formula	space group	system	method	remark	result	measured
CeGa3	P63/mmc	-	r²SCAN	-	net moment 0.00 μB per atom	-
half-Heusler LiMgSb	-	-	r²SCAN	-	density 3.48 g/cm³; cohesive energy 2.65 eV/atom	-
Mo5B3	I4/mcm	H_i	r²SCAN	-	binding energy of one added H atom -0.32 eV; volume that one added H atom takes up 2.2 Å³; change of the cell's net moment with one H atom added 0.00 μB	-
Sr8Pt7TiTe8O48	P312	-	r2SCANh	-	net moment 0.00 μB per atom	-
Ba4Ga6O13	Iba2	-	HSEsol	-	calculated least direct gap 4.49 eV; density 5.62 g/cm³; energy above competing phases 117 meV/atom	-
Ag2SiS3	P2_1/c	-	HSE	-	calculated least direct gap 2.69 eV; calculated band gap with spin-orbit coupling 2.52 eV; density 4.25 g/cm³; energy above competing phases -1 meV/atom	density = 4.3988 g/cm³ (monoclinic, calculated from X-ray cell)
Mo3Se4	R-3	(21-31) surface	r²SCAN	-	surface energy 0.41 J/m²	-
La17Sn6WO36	P1	-	r²SCAN	the magnetic order is undecided	largest atomic moment 0.32 μB; magnetisation 0.01 T; lead of parallel spins over the best other order 0.0 meV per magnetic atom	-
cubic SrTiO3	Pm-3m	-	r2SCAN, averaged at 300 K, over all directions	-	mean hole mass 1.84 mₑ	-
Ti2FeRu3Rh2B2	Pbam	-	r²SCAN	-	energy of formation -0.62 eV per atom	-
Mn3GeC	Pm-3m	-	r²SCAN	-	energy of the cheapest swap of two unlike atoms 2.38 eV	-
CdZn31O16Se16	C2	-	r2SCANh	-	energy of formation -1.17 eV per atom	-
MgGa2SiN4	Pmn2_1	carriers: holes	HSE06 with spin-orbit coupling where it matters, at 300 K	-	density-of-states mass of the holes in HSE06 1.15 mₑ	-
Hf5GaSn3	P6_3/mcm	(10-10) surface plane	r²SCAN	-	surface energy 1.50 J/m²	-
W24Mo7Sb	Fm-3m	(210) surface plane	r²SCAN	-	surface energy 3.58 J/m²	-
3R-CaSi2	R-3m	-	r²SCAN	-	density 2.38 g/cm³; energy above competing phases -15 meV/atom; cohesive energy 4.24 eV/atom; states at Fermi level 0.22 per eV per atom	CaSi2 (C12, R-3m): density = 2.5 g/cm³
MnRhBi3	Cmmm	-	r2SCAN+rVV10	-	bulk modulus 47 GPa	-
Ag2MgSiSe4	Pc	-	derived from a search for surface states (r2SCAN)	-	share of the crystal's semilocal gap that the face keeps 88 %	-
MnNi4	I4/m	-	revTPSS	-	density 8.91 g/cm³; states at Fermi level 0.98 per eV per atom	-
SrPt5Si2	Immm	-	r²SCAN	-	volume 17.1 Å³ per atom	-
ordered W0.8Mo0.2	R-3m	-	r²SCAN	-	density 17.41 g/cm³; energy above competing phases 4 meV/atom; cohesive energy 7.50 eV/atom; states at Fermi level 0.40 per eV per atom	-
Cr2Mn3Ga	P4/mmm	-	r²SCAN	-	energy of the cheapest swap of two unlike atoms -0.35 eV	-
rock-salt YBi	Fm-3m	(110) surface	r²SCAN	-	adsorption energy of whole H2 in r2SCAN -0.21 eV	-
SrBi2	P21/m	-	r²SCAN	-	net moment 0.00 μB per atom	-